* clean Al(111), ordered monolayer of the phosphonic acid C6H7O3P (R-PO(OH)2 → RPO3H* + ½ H2, R = phenyl), 3.63 molecules per nm², 1 per cell: BEEF-vdW on rev-vdW-DF2 geometries (remark: not checked against measurements) work function of the uncoated surface 4.29 eV
* bare RuO2(110) surface, ordered monolayer of the sulfonic acid C8H18O3S (R-SO3H → RSO3* + H*, R = octyl, H* on a surface anion), 2.55 molecules per nm², 1 per cell: BEEF-vdW on rev-vdW-DF2 geometries (remark: not checked against measurements; r2SCAN+rVV10's magnetism here may be an artefact) work function of the uncoated surface 5.78 eV
* clean Ir(111), ordered monolayer of the phosphonic acid C6H2F5O3P (R-PO(OH)2 → RPO3H* + ½ H2, R = pentafluorophenyl), 3.14 molecules per nm², 2 per cell: rev-vdW-DF2 (remark: not checked against measurements) work function of the uncoated surface 5.78 eV